CH3CH2O adsorbed on Mo(110)
functional: rev-vdW-DF2
remark: this method missed its lab check
formation energy (against CH4(g), H2O(g) and H2(g)): -0.16 eV

B-doped Ge (Fd-3m, 3.12 at.% substitutional B, 1.4×10²¹ cm⁻³), neutral dopants in a periodic supercell, undoped r2SCAN lattice parameters, without SOC, CBM taken at L
functional: HSE06 on r²SCAN geometries
remark: not checked against measurements
shift of the valence band edge on doping (aligned at the host's cores): 0.128 eV
spectral weight kept by the valence band edge: 98 %
share of the valence band edge on B: 2.6 %
shift of the conduction band edge on doping (aligned at the host's cores): 0.039 eV
spectral weight kept by the conduction band edge: 97 %
share of the conduction band edge on B: 2.1 %

(0001)-oriented α-Al2O3 with a hydroxylated surface, 15.3 bridge-bonded OH per nm², reaction O-H* + O-SiH3* → (O)2SiH2* + H2 (later ligand exchange; following O-H* + SiH3(NiPr2) → O-SiH3* + HNiPr2; the grafted Si is bonded to one O of the surface), lateral cell area of 1.37 nm²
functional: RPBE//r²SCAN+rVV10
remark: not checked against measurements
reaction energy (to the separated products): -0.43 eV
reaction energy (to the adsorbed products, before desorption): -0.41 eV
desorption energy of the gaseous product: -0.02 eV

CSi [P63mc], substitutional C on the Si site at the (5,3) triple Shockley stacking fault on the (0001) plane, 4H, Zhdanov notation read toward the Si face, charge state 0, relative to the same defect on the bulk cubic site
functional: r²SCAN (VASP)
remark: not checked against measurements
site energy (0.9 Å from the fault's middle towards the anion face, in cubic stacking): 0.016 eV
site energy (1.6 Å from the fault's middle towards the cation face, in hexagonal stacking): 0.038 eV
site energy (3.5 Å from the fault's middle towards the anion face, in cubic stacking): 0.009 eV
site energy (4.1 Å from the fault's middle towards the cation face, in cubic stacking): -0.009 eV
site energy (14.2 Å from the fault's middle towards the cation face, in hexagonal stacking): 0.044 eV

a vacancy of O at the head-to-tail 90° domain wall on (101) in tetragonal PbTiO3, charge +2, defect at (0, 0.5, 0.5) of the non-polar parent's cell, one defect per 89 Å² of wall
functional: r²SCAN+rVV10
remark: not checked against measurements; the periodic cell distorts the wall's potential step; uncorrected for its images' field, which can attract the wall
binding energy to the wall (positive if they attract): 0.064 eV
size of its energy difference between the two domains: 0.266 eV

β-Si3N4 [P63/m], Pb on Si's site, net spin 1 μB at charge -1 and 0 μB at charge -2
functional: DFT (r2SCAN)
remark: one charge is never the lowest (negative U); it has rearranged away from the named sites; such energies were too low in their lab check
vertical emission energy if radiative (electron capture at charge -1): 0.43 eV
vertical photoionization energy (electron release from charge -2): 3.99 eV
vertical emission energy if radiative (hole capture at charge -2): 1.00 eV
vertical photoionization energy (hole release from charge -1): 4.56 eV

dissociation of adsorbed CH3CH2OH into adsorbed CH2CH2OH and H on Ru(0001)
functional: r²SCAN+rVV10//rev-vdW-DF2
remark: not checked against measurements
reaction energy (each species adsorbed separately): -0.38 eV

gaseous YMe, name: methylyttrium
functional: ωB97M-V//ωB97X-D3(BJ)
change in the cation's energy on relaxing from the neutral's geometry: -0.02 eV